Computed values

Within r2SCAN+rVV10, bis(cyclopentadienyl)dihydridomolybdenum adsorbed on a full inhibitor layer of butanethiol (bound by BuSH → C4H9S* + ½ H2; 5.6 per nm²) on bare TiN(100) (1.78 nm² cell) (remark: not checked against measurements; the reference layer relaxed to a lower form) is found to have a non-dissociative adsorption energy (negative if bound) of -0.39 eV.
Within DFT (r2SCAN), Mg on Hf's site in monoclinic HfO2 [P21/c] is found to have a Bader charge of the Mg atom in charge state 0 of 1.78 e and a Bader charge of the Mg atom in charge state -2 of 1.78 e.
Within ωB97M-V/SMD//B3LYP-D4, the aqueous cleavage of the Si-H bond of Si(OSiH3)3-H (a cluster model of silicon's native oxide) by water (helped by NH3) (with 3 extra explicit water molecules and 1 M etchant, via an associative route) (remark: this method missed its lab check) is found to have a complexation free energy at 25 °C (reactant complex minus separated reactants) of 38.2 kJ mol⁻¹, a Gibbs energy of activation for TS1 measured from the separated reactants (Si-O formation and H transfer, 25 °C) of 58.1 kJ mol⁻¹, a Gibbs free energy of the intermediate (adduct) relative to the separated reactants at 25 °C of 38.6 kJ mol⁻¹, a Gibbs free energy of TS2 (Si–H bond cleavage with H transfer) relative to the separated reactants at 25 °C of 82.2 kJ mol⁻¹ and a relative free energy of the product complex (PC) at 25 °C, with the sum of the isolated reactants set to zero of -59.0 kJ mol⁻¹.
Within scalar-relativistic LDA, an isolated pair of neutral Sc and Rb atoms (lowest electronic state found, relative to the separate atoms) (remark: not checked against measurements) is found to have an interaction energy ΔE_int at 0.25 Å of 8337.0 eV, an interaction energy ΔE_int at 0.3 Å of 5464.3 eV, an interaction energy ΔE_int at 0.35 Å of 3801.0 eV, an interaction energy ΔE_int at 0.4 Å of 2645.4 eV, an interaction energy ΔE_int at 0.45 Å of 1864.7 eV and an interaction energy ΔE_int at 0.5 Å of 1357.4 eV.